| formula | space group | theory | remark | highest Γ-point phonon frequency [cm-1] |
|---|---|---|---|---|
| Sb2OSeS | C2/m, no. 12 | HSE06+D3 | without LO-TO splitting | 633 |